Calculated properties

rev-vdW-DF2 gives monoclinic ordered MoSe₀.₇₅Te₁.₂₅ (space group Pm, no. 6) a calculated largest eigenvalue gap in the neighborhood of the Fermi level of 0.636 eV and a calculated energy separation between the highest filled and lowest empty states of 0.636 eV.
DFT-PBEsol gives a Ti-on-Nb substitution in tetragonal NbVGe₂Sb₂ (space group P4mm, no. 99) (1 in every 4 substituted) a substitutional energy of -0.4 eV.